Calculated properties

crystal	space group	system	theory	defect formation energy [eV]
TiPtSi	I-4m2, #119	neutral point defect V_Si, (001) biaxial strain ε = -0.8% (indexed on the ordered crystal's axes), 24 atoms per cell, elemental reference states	PBE	3.76
TaWS4	P-6m2	neutral S vacancy (next to 3 Ta), 24-atom cell, from the pure elements	PBE+D3(BJ)	3.18